D019 Mg3Sn, neutral Sn on the Mg site (Sn_Mg), 24-atom cell; PBEsol; average DOS within approximately ±0.4 eV of the Fermi level: 0.403 states/eV per atom
1T-TiSe2, 2D sheet, 5 layers; rev-vdW-DF2; WF: 5.53 eV
Ga2AlSb3 [Imm2], (100) surface plane, 8.7 Å film; HSE06; conduction band minimum below the vacuum level: 3.77 eV
HfZr3TiN5 [R3m]; PBE; average DOS within approximately ±0.4 eV of the Fermi level: 0.337 states/eV per atom
cubic AlAs, (110) surface plane, 6.1 Å film; PBE; calculated direct band gap: 0.588 eV [experimental value: bulk AlAs (zincblende, F-43m): smallest direct gap 2.95 eV (300 K)]
InBi [P4/nmm], (001) surface plane, 4.9 Å film; PW91 (remark: doubtful); average DOS within approximately ±0.2 eV of the Fermi level: 0.317 states/eV per atom
InSbSe3 [R3m]; vdW-DF-cx; conduction-band effective mass: 0.20 m_e
Sc6CdIn [P-6m2]; PBEsol; unit cell dimension a: 6.328 angstrom; unit cell dimension c: 5.123 angstrom
CdZnO2 [P3m1], (11-20) surface plane, 6.8 Å film; r2SCAN; ionization potential: 5.90 eV
FeNiS4 [P2/m], (110) surface plane, 8.1 Å film; LDA (remark: doubtful); E_surf: 0.66 J/m²
FeAsS [P21/c], (010) surface plane, 5.6 Å film; PBEsol (remark: doubtful); calculated band gap: 0.27 eV [experimental value: bulk FeAsS (P21/c): band gap 0.78 eV]
InAlO3 [R3c], substitutional Pb on the In site (Pb_In), 1 in 8; SevenNet-0 (machine-learned potential); ΔE_sub: 2.15 eV
SnSiO4 [C2221]; PBE0@PBE; calculated direct band gap: 5.610 eV
AuAgI2 [R3m]; PBE0@PBE; calculated direct band gap: 1.842 eV
InAlGa2O6 [R3]; r2SCAN; volume per atom: 10.1 Å^3/atom
InGa4Al2Sb7 [P1], substitutional Ge on the Al site (Ge_Al) (site 2 of 2), 1 in 4; PBE (remark: doubtful); ΔE_sub: 0.83 eV
B20 CoSi, neutral Si on the Co site (Si_Co), 32-atom cell; PW91; calculated E_LUMO − E_HOMO: 0.000 eV
Mg4GeSiO8 [P3m1], neutral O vacancy (site 4 of 4), 28-atom cell, from the pure elements; PBE+D2 (remark: doubtful: it includes the strain energy of another functional's geometry); formation energy: 4.25 eV
monoclinic HfO2 [P21/c], (001) surface plane, 7.8 Å film; TPSS; conduction band minimum below the vacuum level: 2.66 eV [experimental value: HfO2 (phase not stated): electron affinity 2.7 eV]
Ge3Si3N8 [Pm], neutral Ge vacancy (site 1 of 3), 28-atom cell; PBEsol; average outward displacement of the defect's nearest neighbors: -0.006 angstrom; largest displacement magnitude among host-lattice atoms: 0.264 angstrom
Ti2Mo5 [Fmmm]; EAM (force field); compression modulus: 202 GPa
CuInSe2 [R3m]; PET-MAD-S 1.6 (machine-learned potential); E_f: -0.51 eV per atom [experimental value: CuInSe2 (I-42d): formation enthalpy -200 kJ/mol]
PtS2 [P-3m1], 2D sheet, 4 layers; PBE+D3(BJ); cleavage energy: 0.62 J/m²
TiTa2VO8 [P2/m]; PBEsol; V–neighbour distance averaged over the 6 closest atoms: 2.002 angstrom; Ta–neighbour distance averaged over the 6 closest atoms: 2.005 angstrom